First-principles data

optB86b-vdW run on trigonal HfPbS3Te (P3m1, trigonal) (remark: doubtful: it includes the strain energy of another functional's geometry) finished: E_f = -0.87 eV atom⁻¹
DFT-LDA run on tetragonal Zr3Pd4Bi2As2 (I-42m, tetragonal) finished: E_f = -0.58 eV atom⁻¹
HSE06 hybrid DFT run on trigonal Nb2Mo2Se5Te3 (P3m1, trigonal) (remark: doubtful: it includes the strain energy of another functional's geometry) finished: E_f = -0.67 eV atom⁻¹
rev-vdW-DF2 run on triclinic Pb4S3O5 (P1, triclinic) (remark: doubtful: it includes the strain energy of another functional's geometry) finished: E_f = -0.55 eV atom⁻¹
HSE06 hybrid DFT run on monoclinic Au2ZnGeS3Te (Cm, monoclinic) finished: E_f = -0.24 eV atom⁻¹
DFT (PBEsol) run on hexagonal SrHSBr (P63mc, hexagonal) (remark: doubtful: it relaxed to a cell whose proportions differ from the given one's by over 8%) finished: E_f = -1.45 eV atom⁻¹
PET-OMAD-S (machine-learned potential) run on hexagonal Sc2CSe (P63/mmc, hexagonal) finished: E_f = -1.25 eV atom⁻¹
DFT (PBEsol) run on tetragonal CaScSe2 (P4/mmm, tetragonal) finished: E_f = -1.79 eV atom⁻¹